When tetragonal VCu₂AuSe₄ in P4̄2m, No. 111 is calculated with TM, the hole mass (harmonic mean over directions) is 0.491 m_e.

We ran PBEsol on CsInBr2 in C2/c and found that its hole mass (harmonic mean over directions) is 0.682 m_e.

We ran PBEsol on Ti4Pt3NiGe4 in R3m and found that its hole mass (harmonic mean over directions) is 0.799 m_e, its shear modulus (Hill average) is 67.85 GPa, its Young's modulus (Hill average) is 178.9 GPa, its elastic constant C11 is 262.7 GPa and its elastic constant C12 is 119.9 GPa.

We ran PBEsol on tetragonal HgCd₄Te₅ in I4̄m2, No. 119 and found that its hole mass (harmonic mean over directions) is 0.081 m_e, its shear modulus (Hill average) is 14.13 GPa, its Young's modulus (Hill average) is 38.07 GPa, its elastic constant C11 is 64.72 GPa and its elastic constant C12 is 24.44 GPa.

When rhombohedral InBPSb in R3m, No. 160 is calculated with vdW-DF3-opt1, the hole mass (harmonic mean over directions) is 0.137 m_e.

We ran LDA on Na2CuPS4 in I-4 (remark: doubtful) and found that its hole mass (harmonic mean over directions) is 1.589 m_e.

When monoclinic ZnCu₂SiS₃Te in Cm, No. 8 is calculated with r²SCAN+rVV10 (remark: doubtful), the hole mass (harmonic mean over directions) is 0.739 m_e.

We ran TM on monoclinic AlGaNSb in Cc, No. 9 (remark: doubtful) and found that its hole mass (harmonic mean over directions) is 1.541 m_e.

We ran r2SCAN on PbB2ZrS3O3 in P1 (remark: doubtful) and found that its hole mass (harmonic mean over directions) is 1.462 m_e.

When cubic MgCs₂GeCl₆ in Fm3̄m, No. 225 is calculated with WC, the hole mass (harmonic mean over directions) is 1.308 m_e.

We ran LDA on tetragonal Al₇NP₆ in I4̄m2, No. 119 and found that its hole mass (harmonic mean over directions) is 0.367 m_e.

When BaBi2S4 in R-3m is calculated with GAM, the hole mass (harmonic mean over directions) is 0.995 m_e.

We ran r²SCAN+rVV10 on MgPb2S2Se in Immm and found that its hole mass (harmonic mean over directions) is 0.247 m_e.

When Sr3STe2 in P-3m1 is calculated with r2SCAN, the hole mass (harmonic mean over directions) is 0.441 m_e, the shear modulus (Hill average) is 25.35 GPa, the Young's modulus (Hill average) is 62.63 GPa, the elastic constant C11 is 70.18 GPa and the elastic constant C12 is 21.28 GPa.

We ran optPBE-vdW on monoclinic Al₂Cu₂SeS₃ in Pm, No. 6 and found that its hole mass (harmonic mean over directions) is 1.093 m_e and its energy of mixing from CuAlSe2 and CuAlS2 in the P42/m structure is 0.776 meV/atom.

We ran PBEsol on Mg2Zn4Se5Te in P3m1 and found that its hole mass (harmonic mean over directions) is 0.294 m_e, its shear modulus (Hill average) is 20.35 GPa, its Young's modulus (Hill average) is 54.34 GPa, its elastic constant C11 is 85.07 GPa and its elastic constant C12 is 42.30 GPa.

We ran rSCAN on Al6P5As in P-4m2 and found that its hole mass (harmonic mean over directions) is 0.383 m_e.

We ran optB88-vdW on monoclinic ZrHf₂S₅Se in Cm, No. 8 and found that its hole mass (harmonic mean over directions) is 0.720 m_e.

We ran BLYP on orthorhombic Al₂GaYN₄ in Pmm2, No. 25 and found that its hole mass (harmonic mean over directions) is 1.593 m_e.

We ran LDA on Cs3ReO4 in I-42m and found that its hole mass (harmonic mean over directions) is 2.104 m_e, its shear modulus (Hill average) is 12.84 GPa, its Young's modulus (Hill average) is 34.42 GPa, its elastic constant C11 is 76.70 GPa and its elastic constant C12 is 34.52 GPa.

We ran r2SCAN on tetragonal Mo₂PbSrO₈ in I4̄, No. 82 and found that its hole mass (harmonic mean over directions) is 2.010 m_e, its highest zone-centre vibration of the computed cell is 893.7 cm⁻¹ and its energy of mixing from PbMoO4 and SrMoO4 in the I41/a structure is -0.271 meV/atom.

We ran r2SCAN on Na2Ga2S3Se in C2 and found that its hole mass (harmonic mean over directions) is 0.649 m_e.

When cubic TaGaBa₂O₆ in Fm3̄m, No. 225 is calculated with r²SCAN+rVV10 (remark: doubtful), the hole mass (harmonic mean over directions) is 1.295 m_e.

We ran PBEsol on tetragonal NaRb₅SOTe in P4mm, No. 99 (remark: doubtful) and found that its hole mass (harmonic mean over directions) is 1.898 m_e.

We ran r2SCAN on Mg2CdHgTe4 in Pm and found that its hole mass (harmonic mean over directions) is 0.366 m_e, its highest zone-centre vibration of the computed cell is 265.6 cm⁻¹ and its energy of mixing from MgCdTe2 and MgHgTe2 in the Amm2 structure is 0.044 meV/atom.

We ran r2SCAN on triclinic SnAgCuBaS₃Se in P1, No. 1 and found that its hole mass (harmonic mean over directions) is 0.768 m_e and its highest zone-centre vibration of the computed cell is 356.7 cm⁻¹.

We ran HLE17 on ScGaY2N4 in Cmmm and found that its hole mass (harmonic mean over directions) is 0.405 m_e.

We ran mTASK on trigonal Zn₂KCsP₂ in P3̄m1, No. 164 and found that its hole mass (harmonic mean over directions) is 0.266 m_e.

When tetragonal GaSbSe₄ in P4̄2c, No. 112 is calculated with rVV10, the hole mass (harmonic mean over directions) is 0.507 m_e, the shear modulus (Hill average) is 5.03 GPa, the Young's modulus (Hill average) is 13.54 GPa, the elastic constant C11 is 39.89 GPa and the elastic constant C12 is 0.03 GPa.

We ran PBEsol on lutetium hafnate pyrochlore (remark: doubtful) and found that its hole mass (harmonic mean over directions) is 0.748 m_e.

When orthorhombic ZnNa₂O₂ in Ibam, No. 72 is calculated with r2SCAN (remark: doubtful), the hole mass (harmonic mean over directions) is 1.658 m_e.

When monoclinic AgAuRb₂Se₂ in C2/m, No. 12 is calculated with optB88-vdW, the hole mass (harmonic mean over directions) is 1.054 m_e.